- B-O5Ta2 (C2/c), -1.2% (001) biaxial strain: r²SCAN longest distance from Ta to its first shell of neighbours 2.172 Å, strain normal to the (001) plane 0.965 %
- Ge4Si7Sn3 (Cm), +2.4% (010) biaxial strain: MS2 theoretical band gap 0.36 eV
- GeO6SnZn2 (R3), at p = 4 GPa: PBEsol theoretical band gap 1.93 eV
- O6SeTl6 (R-3), lattice fixed to that of Tl6TeO6: PBE hole mass (harmonic mean over directions) 0.948 m_e
- Na3NiO8P2 (C2/c): PBE+U largest spin moment on one atom 1.780 μB
- HfWTi2O8 (P-4m2), +1% biaxial strain in the (110) plane: CHGNet 0.3.0 (machine-learned potential) energy relative to the unstrained cell 0.879 meV/atom, mean in-plane stress, positive in tension 1.131 GPa
- Fe3La2Ru3Si4 (P2/m): WC net magnetic moment 0.32 μB per atom
- O7SSi2Zr2 (Cm): LDA hole mass (harmonic mean over directions) 1.566 m_e
- SSe2Zn3 (P3m1): PBEsol volume 21.3 Å³ per atom
- Ag2Nb8O21 (C2/m): r²SCAN density 6.112 g/cm³, mean distance to the nearest neighbour 1.969 Å, lattice constant a 10.60 Å, lattice constant b 6.508 Å, lattice constant c 10.35 Å, β of the conventional cell 100.0 °
- Sr2PH (P4/mmm): PBE elastic constant C33 90.37 GPa, elastic constant C44 14.11 GPa, Poisson's ratio (Hill average) 0.224, longitudinal speed of sound in a polycrystal 4.653 km/s, transverse speed of sound in a polycrystal 2.776 km/s, elastic Debye temperature 312.0 K
- RuCu3Al8 (C222), +2% biaxial strain in the (010) plane, other dimensions held: PBE density of states within about 0.4 eV of the Fermi level 0.413 states/eV per atom
- As2SeTe2 (R-3m): LDA (remark: doubtful: it includes the strain energy of another functional's geometry) energy relative to the C2/m structure -83.81 meV/atom
- CdI4Sn (C2/m): LDA lowest optical phonon at the zone centre (negative if imaginary) 36.55 cm⁻¹
- empressite (AgTe): PW91 (remark: doubtful: it includes the strain energy of another functional's geometry) formation energy -0.04 eV per atom
- Cs2PbGeI6 (P4/mmm), at 3 GPa: AM05 mean electron effective mass 0.09 electron masses
- ordered Sn0.75Si0.25 (P3m1): vdW-DF theoretical band gap 0.00 eV
- 4H-ZnS (P63mc), +1.5% biaxial strain in the (0001) plane, other dimensions held: PBEsol static dielectric constant 9.3 [observed: unstrained ZnS (cubic, F-43m): static permittivity 8.37 (single crystal, 298 K)]
- InGaSe2, sheet, +3.2% uniaxial strain along a shortest lattice vector, other dimensions held: PBEsol (remark: doubtful) electron affinity 4.43 eV
- Fe2ReSi2Y (Cmmm): PBE density 8.186 g/cm³, mean distance to the nearest neighbour 2.497 Å, lattice constant a 5.096 Å, lattice constant b 9.418 Å, lattice constant c 3.744 Å, mean distance from the Fe site to its 8 nearest neighbours 2.487 Å
- AuIn4 (C2/m), -0.8% uniaxial strain along [010]: PBEsol volume 24.0 Å³ per atom
- ordered Na0.5Li0.5Cl (P4/mmm): B3LYP theoretical band gap 7.17 eV
- rhombohedral GeTe, +1.5% (0001) biaxial strain: revPBE lowest optical phonon at the zone centre (negative if imaginary) 77.24 cm⁻¹
- CoPt2NiAl4 (I4mm): WC net magnetic moment 0.07 μB per atom
- Co2Ge (Pnma): revPBE net magnetic moment 0.44 μB per atom
- MoReS2Se2 (Pm): r²SCAN density of states within about 0.2 eV of the Fermi level 0.440 states/eV per atom
- YNi2B2C (I4/mmm), at 15 GPa: PBE change in volume -6.816 %
- ordered Sn0.5Ge0.5C7 (P-4m2), -0.5% (001) biaxial strain: RPBE+D3 energy relative to the unstrained cell 0.871 meV/atom, mean in-plane stress, positive in tension -3.305 GPa
- SSeW (P3m1): PBEsol (remark: doubtful: it includes the strain energy of another functional's geometry) formation energy -0.75 eV per atom
- BiO2TeY (I4mm), uniaxially strained by +2.4% along [100]: PBE+D3(BJ) theoretical smallest direct gap 1.241 eV
- BaO4RuSr (I4mm), +2% (001) biaxial strain: PBE volume 15.4 Å³ per atom
- Ga7AlAs8 (Cm), -1% biaxial strain in the (100) plane: GFN1-xTB (tight binding) energy relative to the unstrained cell 1.516 meV/atom, mean in-plane stress, positive in tension -1.118 GPa